Simulation summary

With r²SCAN, we obtain for Ti2Mn2Fe2GeSi (space group P-4m2) a nearest-neighbour bond length d(Mn–Si) of 2.56 angstrom, a nearest-neighbour bond length d(Ti–Fe) of 2.56 angstrom, a nearest-neighbour bond length d(Ti–Mn) of 2.56 angstrom and a nearest-neighbour bond length d(Fe–Ge) of 2.61 angstrom.
With r²SCAN, we obtain for ordered Cs₀.₂Rb₀.₈F (space group C2/m) a mean atomic volume of 23.3 A^3/atom.
With HSE, we obtain for YbBiCl₆ (space group C2) a computed band gap of 2.87 eV.
Calculations on Sc2FeRu5Si2 (space group P4/mbm) with r²SCAN yield a g(EF) of 0.59 per eV per atom.
Calculations on Na₄Sc₃PuS₈ (space group R3̄m) with r2SCAN shifted to the HSE06 gap yield a computed excess of the optical onset over the energy gap of 0.10 eV, a direct absorption onset at α = 10 μm⁻¹ of 2.77 eV, an absorption coefficient at 589 nm from direct transitions of 2.1 per μm and an ideal solar cell efficiency for a 0.5 μm thick absorber with direct absorption only of 22.0 %.
Calculations on K₄ZnPu₃O₁₂ (space group Im3̄m) with r²SCAN yield a mean atomic volume of 14.6 A^3/atom.
With r2SCAN+rVV10, we obtain for Rb3La2InS6 (space group C2/m) an electron effective mass along [010] of 0.58 m₀, an electron effective mass along a of 0.59 m₀ and a conduction-band effective mass normal to the (001) plane of 44 m₀.
With r²SCAN, we obtain for Y₂FeCo₃ (space group P6₃/mmc) an yttrium 4d density of states at the Fermi energy per eV per yttrium atom of 0.42, an iron 3d density of states at the Fermi energy per eV per iron atom of 0.41 and a cobalt 3d density of states at the Fermi energy per eV per cobalt atom of 1.09.
With r²SCAN, we obtain for TbCuIn (space group P6̄2m) an E_form of -0.51 eV per atom.
With r²SCAN, we obtain for Ti₃W₂MoB₄ (space group Amm2) a bulk modulus B0 of 267 GPa.
With r2SCAN+U, we obtain for ZnMnIn₂O₆ (space group R3) a ⟨V_Bader⟩(Zn) of 9.0 Å^3, a ⟨V_Bader⟩(Mn) of 6.8 Å^3, a ⟨V_Bader⟩(In) of 11.8 Å^3 and a ⟨V_Bader⟩(O) of 11.9 Å^3.
With r²SCAN, we obtain for MnRh₈Pt₂ (space group C2/m) a ⟨V_Bader⟩(Mn) of 9.8 Å^3, a ⟨V_Bader⟩(Rh) of 14.1 Å^3 and a ⟨V_Bader⟩(Pt) of 15.7 Å^3.
Calculations on Ni15RhGe4 (space group P4/mmm) with r²SCAN yield an on-site magnetic moment m_Rh of 0.97 μB.
Calculations on CePdBi (space group F-43m) with r2SCAN+rVV10 yield an electron density-of-states effective mass of 2.1 m₀, an effective density of states in the conduction band at 300 K of 7.8e+19 per cm³, an energy separation to the next conduction band of the same spin of 0.32 eV, a mh of 13 m₀, a hole DOS effective mass of 19 m₀ and an effective density of states in the valence band at 300 K of 2.1e+21 per cm³.
With r2SCAN+rVV10, we obtain for Y₃InS (space group Cmcm) a g(EF) of 0.52 per eV per atom.
With r²SCAN, we obtain for Y₆CoIn₂ (space group Fm3̄m) an occupation n_4d per Y atom of 2.0, an occupied Y 4d band center relative to the Fermi level of -1.40 eV, an occupation n_3d per Co atom of 8.0, an occupied Co 3d band center relative to the Fermi level of -2.17 eV, an occupation n_5s per In atom of 1.2 and an occupied In 5s band center relative to the Fermi level of -5.30 eV.